First-principles data

HSE06+D3(BJ) predicts that a sheet of WMoS2Te2 (Pm) (1 layer) has a calculated E_gap of 1.6 eV.
PBEsol+DMFT predicts that MoSi2-type PdTi2 (101) (I4/mmm, #139) (slab thickness = 8.8 Å) has a calculated E_gap of 0.0 eV.
hybrid DFT (HSE06) predicts that CdMg2O3 (010) (Cc, #9) (slab thickness = 15.1 Å) has a calculated E_gap of 3.1 eV.
DFT (r2SCAN) predicts that ordered Pt2ZnSi0.25Ge0.75 (Cm, #8) has a calculated E_gap of 0.0 eV.
HSEsol gives Mo2ZrSe4Te2 (Cm, #8) a calculated E_gap of 0.0 eV.
hybrid DFT (HSE06) gives GaCd2LiSe4 (I-42m, #121) a calculated E_gap of 2.4 eV.
In the lab, bulk B (phase not stated) shows a band gap of 1.55 eV (298 K). HISS gives α-rhombohedral boron (10-11) (slab thickness = 4.0 Å) a calculated E_gap of 0.3 eV.
MS0 gives the (110) surface of TiV2Ir (Ama2) (9.8 Å film) a calculated E_gap of 0.0 eV.
hybrid DFT (HSE06) gives ordered Cd0.6Zn0.4S0.6Se0.4 (100) (Imm2, #44) (slab thickness = 8.1 Å) a calculated E_gap of 2.5 eV.
hybrid DFT (HSE06) gives LaTaO4 (lanthanum tantalate) (Cmc21, #36) a calculated E_gap of 5.0 eV.
hybrid DFT (HSE06) predicts that CdK2SiTe4 (100) (I-42m, #121) (slab thickness = 4.2 Å) has a calculated E_gap of 2.6 eV.
HISS gives ordered In0.2Al0.8As0.2Sb0.8 (11-20) (R3m, #160) (slab thickness = 8.7 Å) a calculated E_gap of 1.6 eV.
SOGGA gives ordered Mg2Sc3Hf0.5Zr0.5 (I4/mmm, #139) a calculated E_gap of 0.0 eV.
DD-r2SCANH predicts that Sr2SiF8 (C2/m, #12) has a calculated E_gap of 12.4 eV.
r2SCAN+D4 predicts that La2H4BrCl (P2/m, #10) has a calculated E_gap of 2.7 eV.
hybrid DFT (HSE06) gives AlGaZn2Ca (100) (I-4m2, #119) (slab thickness = 6.1 Å) a calculated E_gap of 0.0 eV.